DFT results

substrate-free Hf0.5Zr0.5O2 film 3 cation layers thick, cut parallel to the (-111) plane of the monoclinic P21/c crystal, 44 Å² in-plane cell with alternate Hf and Zr layers, 4 O replaced by 4 × 2 F at each of the two surfaces by r2SCAN+rVV10 (remark: not checked against measurements) → mean bond distance from surface O to its 3 nearest-neighbor cations 2.07 Å, average Bader charge of 3-fold coordinated surface O -1.25 e, mean bond distance from surface O to its 4 nearest-neighbor cations 2.19 Å, average Bader charge of 4-fold coordinated surface O -1.32 e